First-principles data

CuZn₂Al (100) surface in I4/mmm, tetragonal, 7.5 Å thick layer by r2SCAN+D4 -> WF 4.46 eV
RuPtAl₄ (112̄0) surface in R3̄m, rhombohedral, 6.2 Å thick layer by AM05 -> WF 4.11 eV
VAgAl₂ (110) surface in P4/mmm, tetragonal, 9.7 Å thick layer by r2SCAN+D3(BJ)-ATM -> WF 4.44 eV
YZr2Ga in Cmcm, (110) surface, 4.2 Å film by DFT-r2SCAN -> WF 3.00 eV
Mg4RhAu2Ag in R-3m, (11-20) surface, 9.1 Å film by DFT-PBEsol -> WF 4.11 eV
ScPdP in Pnma, (001) surface, 7.4 Å film by DFT (LDA) -> WF 3.02 eV
Pd₂AuSn₄ (0001) surface in R3̄m, rhombohedral, 9.2 Å thick layer by WC -> WF 4.12 eV
Ni₆SiS₂ (100) surface in I4mm, tetragonal, 5.2 Å thick layer by DFT-HSE06 -> WF 4.89 eV
Pd₆Cu₅Ge (010) surface in Cmmm, orthorhombic, 12.6 Å thick layer by r2SCAN+D3(BJ)-ATM -> WF 4.76 eV
YTiIr₂Al (100) surface in I4̄m2, tetragonal, 6.0 Å thick layer by DFT (LDA) -> WF 3.57 eV
BaPd2Ga in R-3m, (11-20) surface, 13.1 Å film by DFT-HSE06 -> WF 3.05 eV
Ag2Zn2Sn in P4/mbm, (100) surface, 11.8 Å film by HSE12s -> WF 4.22 eV
ScSi (scandium monosilicide) in Pnma, orthorhombic, (001) face, 5.3 Å thick layer by DFT-PBEsol -> WF 3.77 eV
MnCo₅ (101) surface in P4/mmm, tetragonal, 7.1 Å thick layer by DFT (LDA) (remark: doubtful) -> WF 4.60 eV
CaCu₂Al₂ (100) surface in I4/mmm, tetragonal, 6.2 Å thick layer by DFT-r2SCAN -> WF 3.72 eV
Zr2NbPd in P4/mmm, (110) surface, 4.7 Å film by DFT-PBEsol -> WF 3.87 eV
WSi, (101)-oriented slab, thickness ≈ 11 Å, Al substituted for the outermost Si by DFT-PBEsol -> WF 4.62 eV
Ni2AgAl3 in P4/mmm, (110) surface, 6.1 Å film by r2SCAN+rVV10 -> WF 4.74 eV
Ni₂Se₃ (0001) surface in R3̄c, rhombohedral, 10.4 Å thick layer by DFT-r2SCAN -> WF 5.20 eV
Co2Ni3 in I4/mmm, (110) surface, 6.9 Å film by DFT-HSE06 -> WF 4.36 eV
Ni₂Sn₃, (0001)-oriented slab, thickness ≈ 12 Å, Al substituted for the outermost Sn by DFT-HSE06 -> WF 4.39 eV
La₂AuGe (110) surface in Fm3̄m, cubic, 7.9 Å thick layer by r2SCAN+SOC -> WF 3.08 eV
CrRh2, (001) film, about 11 Å thick, with W for the outermost Cr by DFT-HSE06 -> WF 5.04 eV
Sc4Zn3Al in R-3m, (11-20) surface, 4.7 Å film by HSE12 -> WF 3.65 eV